| Crystal | Space group | Case | Method | Remark | Result |
|---|---|---|---|---|---|
| trirutile magnesium antimonate | - | temperature: 300 | HSE06 hybrid DFT | - | lattice thermal cond. κ_latt ∥ c (T = 300 K, HSE06, Boltzmann eq.) 32.16 W/(m K) |
| B3 beryllium telluride | - | - | r²SCAN+rVV10 | - | frequency of the softest optical mode at the Brillouin-zone center 463 cm-1; frequency of the highest optical mode at the Γ point (LO–TO splitting included) 502 cm-1 |
| FeAl3Si2 | Pbcn | - | r2SCAN meta-GGA | - | B0 126 GPa |
| AuK5I4 | I4/mmm, no. 139 | - | AMSET (r²SCAN's bands fitted to HSE06's, with spin-orbit coupling) | - | AMSET carrier mobility at a p-type doping level of 10¹⁹ cm⁻³ and T = 300 K 1 cm²/Vs |
| CdMgSe2 | P-4m2, no. 115 | - | derived from AMSET without the carriers' screening of phonons (r²SCAN's bands fitted to HSE06's, with spin-orbit coupling), and from the phonons' Boltzmann equation (r²SCAN) | - | n-type zT_max at 900 K with κ_lat extrapolated from 300 K 0.166 |
| ZrCu2Te3 | C2/m, no. 12 | - | r²SCAN+rVV10 | - | mean absorption cross section per unit volume of a small sphere in water at wavelengths from 400 to 700 nm 11.2 μm² per μm³ |
| SnCoF6 | R-3, no. 148 | - | HSE06 hybrid DFT | - | calculated VBM–CBM gap 4.10 eV |
| Ba3SbBO3 | P63/mmc | (10-12) surface | r²SCAN+rVV10 | - | E_surf 0.79 J/m2 |
| ZrBaN2 | P4/nmm, no. 129 | - | a thermal average over PBEsol's bands (fitted to HSE06's) | - | electron conductivity effective mass (HSE06) 0.302 mₑ |
| scandium(III) sulfide | R-3, no. 148 | - | r²SCAN+rVV10 | - | V/N 21.4 Å³ per atom |
| cesium ozonide | P2_1/c, no. 14 | - | r²SCAN+U | - | calculated Kane parameter Ep for the transition across the lowest direct bandgap 0.00 eV; calculated blueshift of the optical absorption onset from the electronic band gap 0.11 eV; optical anisotropy Δn (589 nm) 0.559; index of refraction n for 589 nm light 1.81 |
| Cr2Ta2C3 | C2/m, no. 12 | - | r²SCAN, for the best-conducting or the mean polarisation | above a zero of ε1 at 0.29 eV that is too damped to count | Epl of the lowest plasmon mode (best-conducting or average polarization) 23.01 eV |